DFT results

ωB97M-V/SMD//B3LYP-D4 gives Si–N bond cleavage by HF together with H3O⁺ in the silicon nitride cluster model SiF3-NHSi(NH2)3 in aqueous solution (1 M pre-complexed etchant, +3 explicit H2O, associative route) (remark: this method missed its lab check; ωB97M-V's Si-N barriers are far below those from measured etch rates) a gas-phase electronic component of the free-energy barrier at 25 °C of 19.1 kJ/mol, an implicit-solvent correction to the activation free energy at 25 °C of 31.7 kJ/mol, a zero-point energy contribution to the Gibbs free energy of activation at 25 °C of -11.6 kJ/mol, a thermal enthalpy component of the free energy barrier at 25 °C of -2.5 kJ/mol and an entropic component of the activation free energy (−TΔS, 25 °C) of 5.9 kJ/mol.